Simulation summary

BEEF-vdW run on Co3O6Rb (space group C2/m) finished: density of states within about 0.2 eV of the Fermi level = 0.663 states/eV per atom, spin polarisation near the Fermi level = -92.21 %, largest spin moment on one atom = 0.531 μB
HSE06+D3 run on CdS4Sc2 (space group R-3m) finished: calculated band gap = 2.97 eV [experimental value: CdS4Sc2 (spinel, Fd-3m): band gap = 2.3 eV]
HSE run on FeIrZn6 (space group Pmm2) (remark: not the ground state) finished: density of states within about 0.2 eV of the Fermi level = 0.273 states/eV per atom, spin polarisation near the Fermi level = -17.05 %, largest spin moment on one atom = 2.980 μB
GGA-PBEsol run on RhCo6Pt (space group P4/mmm) finished: density of states within about 0.2 eV of the Fermi level = 1.291 states/eV per atom, spin polarisation near the Fermi level = -50.68 %, largest spin moment on one atom = 1.779 μB
GGA-PBEsol run on CuS (space group P6_3/mmc) finished: density of states within about 0.2 eV of the Fermi level = 0.691 states/eV per atom, mean Fermi velocity = 4.769 10⁵ m/s, energy relative to the C2/m structure = 46.13 meV/atom
HSE run on Gd3OZn (space group R-3m) finished: volume = 22.0 Å³ per atom
HSE run on RbRuS2 (space group C2/c), external pressure of 6 GPa (remark: doubtful: the average over energy may be far from the value at the Fermi level itself, and can even change the other way) finished: density of states within about 0.2 eV of the Fermi level = 0.269 states/eV per atom
HSE run on C2PSeZr4 (space group P-6m2), using the Ti4C2PSe cell parameters finished: elastic constant C33 = 652.9 GPa, elastic constant C44 = 311.3 GPa, Poisson's ratio (Hill average) = 0.295, longitudinal speed of sound in a polycrystal = 9.003 km/s, transverse speed of sound in a polycrystal = 4.857 km/s, elastic Debye temperature = 691.3 K
MACE-MPA-0+D3(BJ) (machine-learned potential) run on GeMgO3 (space group P2_1/m) finished: lowest optical phonon at the zone centre (negative if imaginary) = 85.26 cm⁻¹
r²SCAN run on B2PuRu3 (space group P6/mmm) finished: volume = 13.1 Å³ per atom
r²SCAN run on Cs4CdZnPb2 (space group C2/m) finished: calculated smallest direct gap = 0.614 eV
rigid-ion Morse (force field) run on AlGeLiO6Si (space group P2), (010) in-plane biaxial strain of +1% finished: energy relative to the unstrained cell = 0.950 meV/atom, mean in-plane stress, positive in tension = 1.080 GPa
DFT-LDA run on C4H10N4O2 (space group P-1) (remark: doubtful) finished: hole mass (harmonic mean over directions) = 6.239 m_e
r²SCAN run on Sn2SrZn2 (space group P2_1/m) finished: lattice constant a = 4.678 Å, lattice constant b = 4.594 Å, lattice constant c = 11.32 Å, density = 6.226 g/cm³, mean distance to the nearest neighbour = 2.848 Å, β of the conventional cell = 90.96 °
GGA-PBEsol run on Co3YZr2 (space group P4/mmm) finished: volume = 16.3 Å³ per atom
r²SCAN run on Al3Cd2GaS8 (space group C2) finished: mean electron effective mass = 0.28 electron masses
PBEsol+DMFT run on Fe3Ga2Mn3 (space group Pmmm) finished: largest lasting moment of a d shell in the paramagnet = 2.220 μB, largest instantaneous moment of a d shell = 2.803 μB
HSE run on ε-Au3In finished: calculated band gap = 0.00 eV
GGA-PBEsol run on Hg2P4PbSi (space group I-4) finished: volume = 23.6 Å³ per atom
EAM (force field) run on Co5Ti3 (space group P4/mmm) finished: volume = 13.3 Å³ per atom
r²SCAN run on Co3Cu5Ni6 (space group Cm) finished: density of states within about 0.4 eV of the Fermi level = 0.893 states/eV per atom, spin polarisation near the Fermi level = -64.30 %, largest spin moment on one atom = 1.983 μB
WC run on O5PRu2 (space group I4_1/amd), using the Fe2PO5 cell parameters finished: calculated band gap = 0.00 eV
DFT-LDA run on Ge3S4Sn (space group Pmmm) (remark: doubtful: it includes the strain energy of another functional's geometry) finished: formation energy = -0.38 eV per atom
GGA-PBEsol run on Mg2O8Sb2Sr (space group P-3) finished: shear modulus (Hill average) = 16.45 GPa, Young's modulus (Hill average) = 45.69 GPa, elastic constant C11 = 108.8 GPa, elastic constant C12 = 62.49 GPa, elastic constant C13 = 46.98 GPa